formula & case & theory & remark & result \\
\hline
amorphous HfO2 with 6.7 OH per nm² & tetrakis(tert-butoxo)hafnium adsorbed on a full inhibitor layer of acetylacetone (enol) (bound by Hacac + OH* → C5H7O2* + H2O; 3.3 per nm²), less one molecule per cell,, 1.19 nm² cell & r²SCAN+rVV10 & crowded by its periodic images; one patch of a glass that a learned potential made & shortest distance from the molecule's H to an inhibitor's H 2.16 Å; height of the precursor's Hf above the undisturbed layer's top heavy atom 2.4 Å; net Bader charge of the adsorbed molecule 0.00 e \\
Nb–S bond cleavage on electron attachment to gas-phase NbS giving S⁻ and neutral Nb & - & CCSD(T)//ωB97X-D3(BJ) & not checked against measurements; some of this molecule's thresholds have a large triples correction & thermochemical threshold energy at 0 K 3.46 eV \\
InGaZnO$_4$ in the amorphous state & O atom (bonded to 1 In, 2 Ga and 1 Zn; 3.33 Å from the defect) at an O vacancy holding one H (charge -1; as H on metal; the missing O was bonded to 3 In and 1 Ga; nearest metals In at 1.6 Å, In at 1.8 Å, In at 2.2 Å, Zn at 3.5 Å and Ga at 3.6 Å) & r2SCAN meta-GGA & such values missed their lab check; a learned potential made the glass; metals trap two of the electrons, and in HSE06 such forms are almost never as stable as charge +1 & quadrupole coupling C_Q of ¹⁷O 3.48 MHz; field-gradient asymmetry η 0.54 \\
bare Ru(0001) & tetrakis(dimethylamido)hafnium adsorbed on a full inhibitor layer of hexanethiol (bound by HexSH → C6H13S* + ½ H2; 5.7 per nm²), 1.57 nm² cell, gas at 10 Pa & transition-state theory on r²SCAN+rVV10 & not checked against measurements; with estimated vibrations & log10 of the equilibrium fractional coverage by the intact molecule, ignoring reactions (250 °C) -11.4 \\
monoclinic zirconium(IV) oxide & Fe on the Zr site (Fe$_\text{Zr}$), charge -1, spin 5/2, about C1 symmetry, nucleus: Fe with 6 O at 1.96 to 2.34 Å, part of the defect and with the most spin & r²SCAN on HSE06 geometries & transition-metal guests' couplings missed their lab check; the orbital term is left out, and may be large & isotropic ⁵⁷Fe hyperfine coupling a -16.8 MHz; axial ⁵⁷Fe hyperfine coupling b (A∥ = a + 2b) 0.08 MHz \\
the gas-phase reaction Al(N(CH3)2)2(MeCp) → AlH(N(CH3)2)(MeCp) + CH3NCH2 & - & RPBE//PBE0-D3(BJ) & the same calculation in ωB97M-V missed its lab check on main-group barriers & activation enthalpy at 298 K (one step) 146.8 kJ/mol \\
reaction SiHFBrI(g) + e⁻ → SiHFBr(g) + I⁻(g) & - & PBE0-D3(BJ)//ωB97X-D3(BJ) & not checked against measurements & thermochemical threshold energy at 0 K 0.21 eV \\
the gas-phase dissociative electron attachment e⁻ + CH2FCHF2 → CHF2CHF⁻ (as loosely held pieces) + H & parent molecule: 1,1,2-trifluoroethane & ωB97M-V//ωB97X-D3(BJ) & not checked against measurements & thermochemical threshold energy at 0 K 2.40 eV \\
Mo(110) surface, no adsorbates or surface termination groups & reaction SiHMe3 → SiMe3* + H* (dissociative adsorption), 1.12 nm² supercell & RPBE//r²SCAN+rVV10 & not checked against measurements & reaction energy (from the separated reactants to the product) -0.61 eV \\
Si(100)-2×1:H, with a single H on every dimer atom & reaction Si-H* + Hf(MeCp)2Me(OMe) → Si-Me* + HfH(MeCp)2(OMe) (Hf(MeCp)2Me(OMe) = methoxo(methyl)bis(methylcyclopentadienyl)hafnium), A = 1.18 nm², P = 10 Pa & transition-state theory on rev-vdW-DF2//r²SCAN+rVV10 & this method missed its lab check on sticking probabilities; with estimated vibrations & log10 of the net rate per site in s⁻¹, ignoring competing reactions (150 °C) -12.6; log10 of the net rate per site in s⁻¹, ignoring competing reactions (250 °C) -10.8; log10 of the net rate per site in s⁻¹, ignoring competing reactions (350 °C) -9.5; log10 of the net rate per site in s⁻¹, ignoring competing reactions (450 °C) -8.6 \\
In-Ga-Zn oxide (amorphous, 5:1:3 metal atomic ratio) & Zn atom (with a share of the trapped electrons; neighbours O at 1.97, 1.97 and 2.03 Å; nearest metal In at 2.56 Å; 4.59 Å from the defect) at interstitial H (charge -1; as a hydroxyl; nearest metals Zn at 2.7 Å, In at 2.8 Å, In at 2.8 Å, In at 2.8 Å and Zn at 2.9 Å) & LAK ΔSCF on r²SCAN geometries & not checked against measurements; a learned potential made the glass; it may ionize in a larger cell; metals trap two of the electrons, and in HSE06 such forms are almost never as stable as charge +1; includes a lasting rearrangement of the glass; without the cell's charged background, about 0.2 eV higher per unit of positive charge & core-level Zn 2p binding-energy shift (relative to its element's mean in the defect-free film) -0.15 eV \\
amorphous Al2O3 with 7.2 OH per nm² & reaction C4H12NOSi* + H2O → C4H13NOSi + OH* at a full inhibitor layer of bis(dimethylamino)dimethylsilane (bound by SiMe2(NMe2)2 + H* → SiC4H12N* + C2H7N; 1.8 per nm²), 1.11 nm² cell, gas at 10 Pa & transition-state theory on HSE06-D3(BJ)//r²SCAN+rVV10 & r2SCAN+rVV10 missed its lab check on layers' densities and losses; one patch of a glass that a learned potential made; the slab has a lower form & Arrhenius activation energy of the reaction from the adsorbed state (250 °C) 1.12 eV; log10 of the rate constant of the reaction from the adsorbed state in s⁻¹ (250 °C) 2.2; log10 of the reverse rate constant in s⁻¹ (250 °C) 12.8; log10 of the reaction probability per collision (250 °C) -8.8 \\